r2SCAN predicts that Sc3PtCu2 (P4/mmm) has a mean density of states in a window of roughly ±0.2 eV centred on E_F of 0.660 states/eV per atom, a G_Hill of 48.24 GPa, a Young's modulus (Voigt–Reuss–Hill average) of 126.3 GPa, an elastic stiffness coefficient c11 of 171.9 GPa, an elastic stiffness coefficient c12 of 81.45 GPa and an elastic stiffness coefficient c13 of 81.27 GPa.